First-principles data

Task: estimate the r2SCAN on r2SCAN+rVV10 geometries result for a surface Mo atom (bonded to O and 10 Mo, and to N of the adsorbate; 1.1 Å below the adsorbate-free surface's top heavy atom; one of 2 alike) beside reacted HfCp(NMe2)3 (split into C9H17HfN2 (on Mo and O) and C2H6N (on Mo)) on Mo(110), with half a layer of O in threefold hollows (2×1) (coverage 0.89 per nm²) (remark: other products may be lower).
Answer: Bader charge on Mo in the ground state 0.65 e and Bader charge on core-ionised Mo, counting the hole's positive charge 0.20 e